* MgRhAuIn (P4mm): r2SCAN Vzz(In) -1.54 ×10²¹ V/m², asymmetry parameter of the electric field gradient at In 0.00, In NQCC (absolute value) 28.7 MHz, maximum indium nuclear quadrupole resonance (NQR) frequency 4.78 MHz
* Cs4PtP2 (R-3m): r2SCAN+rVV10 shifted to the HSE06 gap refractive index perpendicular to the c axis at 589 nm 2.32, refractive index along the c axis at 589 nm 4.24
* Tl3Nd2YTe6 (C2/m): r2SCAN+rVV10 tellurium 5s band centre (filled states only, valence band top at zero) -11.12 eV, occupation n_5p per Te atom 4.5, tellurium 5p band centre (filled states only, valence band top at zero) -2.60 eV
* BaCaGe (Pnma): HSE06 calculated minimum direct band gap 0.67 eV, calculated band gap including spin-orbit coupling 0.67 eV
* double perovskite Ba2InTaO6: r2SCAN B0 160 GPa
* Co3Ni2Ga3 (Pm): r2SCAN spontaneous magnetization 0.65 T, spin polarisation at the Fermi level -30 %
* Ca2(O2)Br3 (C2/m): HSE06 calculated minimum direct band gap 3.25 eV
* Cs2BeSiS4 (Fddd): r2SCAN+rVV10 shifted to the HSE06 gap photon energy hν at the 1 per micron onset of direct absorption 4.93 eV, calculated absorption onset energy minus bandgap 0.51 eV, photon energy hν at the 10 per micron onset of direct absorption 5.44 eV, 589 nm absorption coefficient due to k-conserving transitions 0.00 per μm, η_max of an ideal 0.5 μm thick solar cell (direct transitions only) 0.0 %